We ran DFT (PBE) on HfTa₂C₃ [I4/mmm] and found that its density of states within about 0.2 eV of the Fermi energy is 0.293 states/eV per atom.
When ordered Si₀.₅Ge₀.₅ [Iba2] is calculated with rSCAN, the density of states within about 0.2 eV of the Fermi energy is 0.075 states/eV per atom.
When Nb (external pressure of 2 GPa) is calculated with DFT (PBE), the density of states within about 0.2 eV of the Fermi energy is 1.451 states/eV per atom and the mean Fermi velocity ⟨vF⟩ is 5.830 10⁵ m/s.
We ran DFT (PBE) on Hf₃Bi₂S₃ [P-62m] and found that its density of states within about 0.2 eV of the Fermi energy is 0.242 states/eV per atom.
We ran DFT (PBE) on FePt₂Ni₄ [R-3m] (-2.4% (0001) biaxial strain) and found that its density of states within about 0.2 eV of the Fermi energy is 1.317 states/eV per atom, its spin polarization near EF is -71.92 %, its maximum spin magnetic moment on a single atom is 2.847 Bohr magnetons, its energy relative to the unstrained structure is 20.71 meV per atom and its half-trace of the in-plane stress tensor (compression negative) is -11.61 GPa.
We ran LAK on Yb3SnO [Pm-3m] and found that its density of states within about 0.2 eV of the Fermi energy is 0.035 states/eV per atom.
We ran DFT (PBEsol) on V₂WCN₂ [Amm2] (+3% (001) biaxial strain) and found that its density of states within about 0.2 eV of the Fermi energy is 0.112 states/eV per atom and its half-trace of the in-plane stress tensor (compression negative) is 23.09 GPa.
We ran DFT (PBE) on CuBiTe2 [R3m] (at 1 GPa) and found that its density of states within about 0.2 eV of the Fermi energy is 0.346 states/eV per atom.
When ordered Ta₀.₅Nb₀.₅Se₁.₅Te₀.₅ [P3m1] is calculated with r2SCAN+rVV10, the density of states within about 0.2 eV of the Fermi energy is 0.872 states/eV per atom.
When Co3NiSi4 [R3] (on the lattice of Co3PtSi4) is calculated with WC, the density of states within about 0.2 eV of the Fermi energy is 0.432 states/eV per atom.
We ran LAK on Ti₄C₃N [R-3m] (-3% (0001) biaxial strain) and found that its density of states within about 0.2 eV of the Fermi energy is 0.205 states/eV per atom.
We ran DFT-LDA on MnIn₂TiO₆ [P-6m2] (fixed CoIn₂TiO₆ cell) and found that its density of states within about 0.2 eV of the Fermi energy is 0.330 states/eV per atom, its spin polarization near EF is -19.88 % and its maximum spin magnetic moment on a single atom is 3.095 Bohr magnetons.
We ran DFT (PBEsol) on Sb₂GaPAs₂ [Imm2] and found that its density of states within about 0.2 eV of the Fermi energy is 0.268 states/eV per atom.
When L12 Ni₃Ge (external pressure of 6 GPa) is calculated with DFT (PBE) (remark: doubtful), the density of states within about 0.2 eV of the Fermi energy is 0.467 states/eV per atom.
We ran PBE+D3 on Ca₂C [R-3m] (fixed Ca₂N cell) and found that its density of states within about 0.2 eV of the Fermi energy is 1.395 states/eV per atom and its mean Fermi velocity ⟨vF⟩ is 1.538 10⁵ m/s.
When CoCu₂ [I4/mmm] is calculated with DFT (PBEsol), the density of states within about 0.2 eV of the Fermi energy is 0.815 states/eV per atom, the mean Fermi velocity ⟨vF⟩ is 3.581 10⁵ m/s, the spin polarization near EF is -61.30 % and the maximum spin magnetic moment on a single atom is 1.594 Bohr magnetons.